First-principles data

PBE+D3(BJ) run on AuInTe2 [P3m1] (remark: doubtful) finished: mean Fermi velocity ⟨v_F⟩ = 3.300 10⁵ m/s
DFT-PBEsol run on AgInS2 [P3m1, No. 156] (remark: doubtful) finished: mean Fermi velocity ⟨v_F⟩ = 2.339 10⁵ m/s
revTPSS run on RuRh [R-3m, No. 166], biaxial ε_∥ = -0.75%, (11-20) plane finished: mean Fermi velocity ⟨v_F⟩ = 6.214 10⁵ m/s, strain energy = 3.644 meV/atom, mean in-plane stress σ_∥ (positive = tensile) = -5.440 GPa
revPBE run on L12 Pd3Fe [Pm-3m, No. 221] finished: mean Fermi velocity ⟨v_F⟩ = 3.111 10⁵ m/s, spin polarization ratio near the Fermi energy = -46.65 %, maximum local spin moment = 3.274 Bohr magnetons; vs observed: ordered moment = 2.73 μB (AuCu3 type, for Fe, literature value, atomic order possibly incomplete)
DFT (LDA) run on AgAuCuBi [P3m1, No. 156], constrained to the AgAuCuSn lattice (remark: doubtful) finished: mean Fermi velocity ⟨v_F⟩ = 9.890 10⁵ m/s
DFT-PBEsol run on AgTaP2 [R-3m, No. 166], 2.5 GPa finished: mean Fermi velocity ⟨v_F⟩ = 4.015 10⁵ m/s
DFT-r2SCAN run on YPb3 [Pm-3m, No. 221] (remark: doubtful) finished: mean Fermi velocity ⟨v_F⟩ = 6.870 10⁵ m/s
DFT-PBE run on CsCl-type IrAl finished: mean Fermi velocity ⟨v_F⟩ = 4.363 10⁵ m/s, ħω_p (directional average) = 4.367 eV, direction-averaged ρλ = 22.90 10⁻¹⁶ Ω m²